{"formula": "α-cristobalite SiO2(101) with 4.9 single silanols per nm²", "case": "surface O atom (bonded to H and Si, and to Mo of the adsorbate; donating an H bond to O; 0.3 Å below the adsorbate-free surface's top heavy atom) beside intact adsorbed MoCl5, coverage 0.61 per nm²", "xc": "HSE06 ΔSCF on r2SCAN+rVV10 geometries", "remark": "its lab check passed, but had no case like this", "EB(O 1s) (adsorbate-free surface E_vac = 0, calibrated to one experimental line) [eV]": 539.24, "ΔBE(O 1s) vs. the substrate peak [eV]": 1.29}
{"formula": "bare monoclinic HfO2(-111)", "case": "reaction AlMe2Cl → AlMeCl* + Me* (dissociative adsorption), 1.31 nm² cell", "xc": "RPBE//r2SCAN+rVV10", "remark": "r2SCAN+rVV10 missed its lab check on barriers; a higher saddle may lie on the way; other bonds change too", "Ea (from the adsorbed state) [eV]": 0.87, "ΔETS (vs. separated reactants) [eV]": -0.46, "ΔE‡_rev [eV]": 0.19}